Simulation summary

* cubic HoTl(100)/hexagonal Si₃N₄(101̄0): r2SCAN+rVV10 shortest film–substrate distance 2.18 Å, interface dipole Δ -1.30 eV
* Pnma Nb2C(100) on P-3m1 MgAl2C2(10-11): r2SCAN+rVV10 shortest film–substrate distance 1.98 Å, interface dipole Δ 0.32 eV
* P41212 Ti5Si4(001) on I4/mmm Ba2ZrO4(001): r2SCAN+rVV10 shortest film–substrate distance 1.91 Å, interface dipole Δ 3.16 eV
* ζ-Fe2N-type V₂C(111)/B1 MgO(100): r2SCAN+rVV10 shortest film–substrate distance 1.94 Å, interface dipole Δ 1.82 eV
* inverse perovskite Ti₃AlN(111)/hexagonal Ba₄Ta₂O₉(0001): r2SCAN+rVV10 shortest film–substrate distance 3.34 Å, interface dipole Δ 1.21 eV
* hexagonal WC(101̄0)/cubic BeSe(110): r2SCAN+rVV10 shortest film–substrate distance 1.73 Å, interface dipole Δ 1.34 eV
* orthorhombic PtGe₂(010)/orthorhombic As₂SO₆(001): r2SCAN+rVV10 shortest film–substrate distance 2.51 Å, interface dipole Δ 0.22 eV
* hexagonal Ti₂AlC(0001)/hexagonal WSe₂(0001): r2SCAN+rVV10 shortest film–substrate distance 2.53 Å, interface dipole Δ 0.44 eV
* Fm-3m NiSi2(110) on Pna21 ZnSiN2(010): r2SCAN+rVV10 shortest film–substrate distance 1.78 Å, interface dipole Δ 0.22 eV
* trigonal TiTe₂(0001)/low-temperature CrI₃(0001): r2SCAN+rVV10 shortest film–substrate distance 3.81 Å, interface dipole Δ 0.06 eV
* antifluorite Ir₂P(110)/zinc-blende BN(110): r2SCAN+rVV10 shortest film–substrate distance 1.89 Å, interface dipole Δ -0.26 eV
* tetragonal WB(001)/monoclinic AlNbO₄(110): r2SCAN+rVV10 shortest film–substrate distance 1.46 Å, interface dipole Δ 0.13 eV